First-principles data

MgCu₂Te₂ (space group R3̄m, rhombohedral); DFT (PBEsol); ΔE_f: -0.3 eV/atom
ordered Mg₀.₂₅Zn₀.₇₅SiAs₂ (space group P1, triclinic); hybrid DFT (HSE06) (remark: without LO-TO splitting); highest Γ-point phonon frequency: 420 cm⁻¹
KZrF₅ (space group Immm, orthorhombic), -1.5% equibiaxial strain in (001), other strain components zero; DFT (LDA); strain energy E_s: 3.955 meV atom⁻¹; average in-plane stress (tensile positive): -2.402 GPa
Ru₂Ge₃ (space group P4̄c2, tetragonal); DFT (r2SCAN) (remark: without LO-TO splitting); highest Γ-point phonon frequency: 323 cm⁻¹